Computed values

6R-lead iodide, two-dimensional crystal, number of layers: 2 by HSE06 hybrid DFT => EA 3.6 eV
HfSnS4, two-dimensional crystal by WC => DOS within ~0.4 eV of EF 0.086 states/eV per atom
monoclinic Cd5HgS6 (No. 8), neutral cadmium monovacancy (site 1 of 5), supercell size: 24 atoms by DFT (PBEsol) => theoretical maximum gap around the Fermi energy 0.883 eV, theoretical energy separation between the highest filled and lowest empty states 0.000 eV
monoclinic In2TaSbO8 (No. 8) by SevenNet-0+D3(BJ) (machine-learned potential) => Hill-averaged shear modulus GH 33.14 GPa, VRH Young's modulus 88.87 GPa, frequency of the highest optical mode at Γ in the computed cell 895.7 1/cm, Hill-averaged Poisson ratio 0.341, polycrystalline longitudinal sound velocity 4.421 km s⁻¹, S-wave velocity of the polycrystalline material 2.172 km s⁻¹